{"formula": "La8Cu2Au", "sg": "C2/m", "xc": "r²SCAN", "width of hyperbolic range [eV]": 0.00, "mean interband ε2 from 800 to 2500 nm": 53}
{"formula": "Cs2MnSiS4", "sg": "Fddd, #70", "xc": "r2SCAN+rVV10", "electron mass (along b) [m_e]": 2.4, "electron mass (along a) [m_e]": 3.9, "electron mass (along c) [m_e]": 9.1}
{"formula": "Mg3Rh4Si", "sg": "R-3m, #166", "xc": "r²SCAN", "elastic constant (C11) [GPa]": 268, "elastic constant (C12) [GPa]": 104, "elastic constant (C13) [GPa]": 95.6, "elastic constant (C33) [GPa]": 294, "elastic constant (C44) [GPa]": 84.4, "elastic constant (C14) [GPa]": 3.1}
{"formula": "C10H17Cl5ORuS2", "sg": "P-1", "xc": "HSE06", "calculated least direct gap [eV]": 4.16, "calculated band gap with spin-orbit coupling [eV]": 4.11}
{"formula": "La4NiPd3", "sg": "Pmm2, #25", "xc": "r²SCAN", "formation energy [eV per atom]": -0.69}
{"formula": "Tl2HgIn2Cl6", "sg": "P-1, #2", "xc": "r2SCAN+rVV10", "formation energy [eV per atom]": -1.15}
{"formula": "Ba5RhAg2", "sg": "C2/c, #15", "xc": "r²SCAN", "electrons per atom (filled shells, Ba 5p)": 6.0, "band centre from the Fermi level (filled shells, Ba 5p) [eV]": -14.23, "electrons per atom (filled shells, Rh 4d)": 9.1, "band centre from the Fermi level (filled shells, Rh 4d) [eV]": -1.69, "electrons per atom (filled shells, Ag 4d)": 9.9, "band centre from the Fermi level (filled shells, Ag 4d) [eV]": -4.88}
{"formula": "Rb2LiAlF6", "sg": "R-3m, #166", "xc": "r²SCAN", "electrons per atom (filled shells, Rb 4p)": 5.9, "band centre from the valence band top (filled shells, Rb 4p) [eV]": -6.45, "electrons per atom (filled shells, Al 3p)": 0.5, "band centre from the valence band top (filled shells, Al 3p) [eV]": -2.80, "electrons per atom (filled shells, F 2p)": 5.8, "band centre from the valence band top (filled shells, F 2p) [eV]": -1.32}
{"formula": "Ba6Ag5Ge", "sg": "Immm, #71", "xc": "r²SCAN", "plasma frequency [eV]": 2.68, "rms Fermi velocity [×10⁵ m/s]": 3.51, "resistivity times mean free path [×10⁻¹⁶ Ω m²]": 26.0, "lowest plasma frequency [eV]": 2.39, "highest plasma frequency [eV]": 2.93, "resistivity times mean free path along best axis [×10⁻¹⁶ Ω m²]": 22.2}
{"formula": "AgTeSeBr", "sg": "P21/c", "xc": "r2SCAN+rVV10", "energy above hull [meV/atom]": 0.0, "cohesive energy [eV/atom]": 2.71, "density [g/cm³]": 5.73, "formation energy with spin-orbit coupling [eV/atom]": -0.239}
{"formula": "Eu2SBr2", "sg": "R-3m, #166", "xc": "r2SCAN+rVV10", "mean electron effective mass [electron masses]": 0.64}
{"formula": "Hf2TiN2", "sg": "C2/m", "xc": "r²SCAN", "reflectance (450 nm) [%]": 49, "reflectance (550 nm) [%]": 50, "reflectance (633 nm) [%]": 52, "reflectance (650 nm) [%]": 53}
{"formula": "Hf8MnCo2", "sg": "C2/m, #12", "xc": "r²SCAN", "colour CIELAB (L*)": 79, "colour CIELAB (a*)": 1, "colour CIELAB (b*)": -1, "colour CIELAB (C*)": 1}
{"formula": "Y2PdPt", "sg": "P2_1/m, #11", "xc": "r²SCAN", "states at Fermi level with spin-orbit coupling [per eV per atom]": 0.58}
{"formula": "Hf2ZrInB", "sg": "P4/mmm, #123", "xc": "r²SCAN", "shear modulus [GPa]": 91.6, "Young's modulus [GPa]": 222, "Poisson ratio": 0.21, "density [g/cm³]": 9.73, "hydrostatic bulk modulus [GPa]": 128, "universal anisotropy index": 0.24}
{"formula": "ScTaFeRu", "sg": "P4mm, #99", "xc": "r²SCAN", "mean interband ε2 from 800 to 2500 nm": 29}